Computed values

Compound, Space group, Case, Method, Result
RuIr2, P-3m1, (0001) surface, r2SCAN, H2O adsorption energy using the regularized-restored SCAN (r²SCAN) functional -0.42 eV
cubic Os2TaTi, Fm-3m, -, r2SCAN, bulk modulus K 286 GPa